compound  space group  system  method  remark  result
RhPtCaO₆  P3̄1c  -  r²SCAN  -  spin wave stiffness 161 meV Å²; exchange stiffness 1.7 pJ/m
Mo₂Sr₃N₆  Imm2  -  HSE06+SOC  -  undoped Seebeck coefficient (900 K) -629 μV/K
Ru₂AgCsO₈  R3̄  -  HSE  -  calculated band gap 0.98 eV
AlZnAuTi  Pmmm  -  r²SCAN  -  field gradient Vzz (Au) 14.5 ×10²¹ V/m²; field gradient's asymmetry (Au) 0.61
NaAuCl6  C2/m  -  r2SCAN+rVV10  -  quadrupole coupling size (Au) 29.4 MHz; highest NQR line (Au) 15.0 MHz
Bi₃AuPd₄Ba₂  P4̄m2  -  r2SCAN+rVV10  -  field gradient Vzz (Au) 14.6 ×10²¹ V/m²; field gradient's asymmetry (Au) 0.00
PtZnTeO₆  P3̄1c  electrons in the conduction band  HSE06+SOC  -  highest power factor over relaxation time (300 K) 11 ×10¹⁰ W/(m K² s); highest power factor over relaxation time (600 K) 23 ×10¹⁰ W/(m K² s); highest power factor over relaxation time (900 K) 31 ×10¹⁰ W/(m K² s)
Au₂Pd₂Sr₃Ge₄  Immm  -  r²SCAN  -  field gradient Vzz (Au) 35.9 ×10²¹ V/m²; field gradient's asymmetry (Au) 0.29
VCuAgO₄  I4̄  -  r²SCAN  -  rms displacement at 298 K (Ag, c) 0.178 Å; rms displacement at 298 K (Ag, perpendicular to c) 0.112 Å; rms displacement at 298 K (Cu, c) 0.141 Å; rms displacement at 298 K (Cu, perpendicular to c) 0.094 Å; rms displacement at 298 K (V, c) 0.127 Å; rms displacement at 298 K (V, perpendicular to c) 0.087 Å
GaAuZr  P6̄m2  -  r²SCAN  -  field gradient Vzz (Au) 6.99 ×10²¹ V/m²; field gradient's asymmetry (Au) 0.00; quadrupole coupling size (Au) 92.4 MHz; highest NQR line (Au) 46.2 MHz
Mo2Cr3C2  C2/m  -  r2SCAN+SOC  -  orbital moments (spins along [1 0 −0.92], Mo) 0.000 μB
HgZnNi2F8  Cmmm  -  r2SCAN+U  -  field gradient's asymmetry (Ni) 0.11
Ni₉Sc₂Y  R3̄m  -  r2SCAN+SOC  -  orbital moments (spins along c, Y) -0.004 μB
AgSbTeO6  P-31c  -  r2SCAN+SOC  The undoped crystal's own electrons and holes change the coefficient by 10 μV/K or more up to 10¹⁸ per cm³ at 600 K and up to 10²⁰ at 900 K, and the second set's often at heavier doping and lower temperature too. Those values, of which some even have their sign reversed, hang on the gap, and on giving electrons and holes the same relaxation time. r2SCAN usually makes a gap too narrow. HSE06 gives these bands a gap of 1.85 eV  undoped Seebeck coefficient (c, 900 K) -172 μV/K
HfZr2IrAu2Al3  Amm2  -  r²SCAN  -  field gradient's asymmetry (Hf) 0.35
VBe12  I4/mmm  -  r2SCAN+SOC  -  magnetic anisotropy constant 0.022 MJ/m³; magnetic anisotropy energy 0.015 meV per magnetic atom
Ba2Au6InSi  R-3m  197Au Mössbauer spectrum  r²SCAN  -  quadrupole splitting (Au) -2.03 mm/s; field gradient Vzz (Au) -19.1 ×10²¹ V/m²; field gradient's asymmetry (Au) 0.11
NaAsS2  P21/c  -  HSE06+SOC  -  undoped conductivity over relaxation time (best conducting, 900 K) 6.4e-05 ×10¹⁸ per Ω m s; undoped conductivity over relaxation time (second, 900 K) 2.2e-05 ×10¹⁸ per Ω m s; undoped conductivity over relaxation time (third, 900 K) 8.2e-06 ×10¹⁸ per Ω m s
FeAuZn  P4/nmm  -  r2SCAN+SOC  -  magnetic anisotropy constant 1.08 MJ/m³; magnetic anisotropy energy 0.29 meV per magnetic atom
BaSbO2Cl  Cmcm  Fe on Sb's site, in the growth that favours it most  r2SCAN with HSE06 band edges  -  formation energy with Fermi level in mid gap 0.56 eV
ZnIrTi₆  Amm2  Ir-193 Mossbauer data  r²SCAN  -  quadrupole splitting (Ir) -1.71 mm/s; field gradient Vzz (Ir) -11.0 ×10²¹ V/m²; field gradient's asymmetry (Ir) 0.28
RhCoFe₂  P4/mmm  -  r2SCAN+SOC  -  orbital moments (spins along c, Fe) 0.062 μB; orbital moments (spins along c, Rh) 0.061 μB; orbital moments (spins along a, Fe) 0.063 μB; orbital moments (spins along a, Rh) 0.063 μB
V₄TaSb₄  I4/m  -  r²SCAN  -  Curie Weiss temperature -280 K
CuS on InAs(001)  -  -  r²SCAN  -  interface energy -0.08 J/m²
AuPdTa  Imm2  -  r²SCAN  -  field gradient's asymmetry (Ta) 0.23; field gradient's asymmetry (Pd) 0.33
Pt₂IrRh₄Ni₂  C2/m  Ir-193 Mossbauer data  r²SCAN  -  quadrupole splitting (Ir) -0.92 mm/s; field gradient Vzz (Ir) -5.37 ×10²¹ V/m²; field gradient's asymmetry (Ir) 0.82
Sc₂Ag₂Sr₃O₅S₂  I4/mmm  -  r2SCAN+SOC  -  undoped conductivity over relaxation time (900 K) 5.8e-05 ×10¹⁸ per Ω m s
GaSr₂  Cmcm  -  r²SCAN  -  magnetic moment 0.00 μB per atom
GaIrY₂  P4/mmm  -  r²SCAN  -  field gradient Vzz (Ir) 5.89 ×10²¹ V/m²; field gradient's asymmetry (Ir) 0.00; quadrupole coupling size (Ir) 116 MHz; highest NQR line (Ir) 58.1 MHz
Zn₄NaAs₃  R3̄m  -  HSE06+SOC  -  undoped conductivity over relaxation time (300 K) 7.3e-06 ×10¹⁸ per Ω m s
Mn3RhPd12  P4/mmm  -  r2SCAN+SOC  -  magnetic anisotropy constant 0.69 MJ/m³; magnetic anisotropy energy 0.25 meV per magnetic atom; magnetic anisotropy field 2.0 T; magnetic hardness parameter 1.08; bound on the energy product 148 kJ/m³
TiRhSr₂O₆  C2/m  -  r²SCAN  -  Curie temperature 222 K; mean field temperature 315 K; Curie Weiss temperature 315 K; spin wave stiffness 459 meV Å²; exchange stiffness 1.5 pJ/m